Simulation summary

| Formula | Case | Functional | Remark | Result |
|---|---|---|---|---|
| hydroxylated anatase TiO2(001), with 4.7 terminal OH per nm² | N atom (bonded to 2 C and Hf, and to Ti of the surface; one of 2 alike) of intact adsorbed Hf(NMe2)4, coverage 0.78 per nm² | r2SCAN+rVV10 | the real surface's full reconstruction is left out; at best metastable, as a reacted form is lower | length of the shortest nitrogen–carbon bond 1.47 Å; longest N–C bond 1.48 Å; d_N-Hf 2.31 Å; adsorbate–substrate bond distance d(N–Ti) 2.11 Å; vertical offset Δz from the highest non-H atom of the pre-adsorption surface 0.6 Å |
| clean β-Ga$_2$O$_3$(010) surface | N atom (bonded to 2 C and Si, and to Ga of the surface; one of 2 alike) of intact adsorbed SiMe2(NMe2)2, surface concentration Γ = 0.73 nm⁻² | r2SCAN+rVV10 | the surface is metastable, as it has a lower form; at best metastable, as a reacted form is lower | length of the shortest nitrogen–carbon bond 1.49 Å; longest N–C bond 1.50 Å; d_N-Si 1.83 Å; adsorbate–substrate bond distance d(N–Ga) 2.09 Å; vertical offset Δz from the highest non-H atom of the pre-adsorption surface 1.9 Å |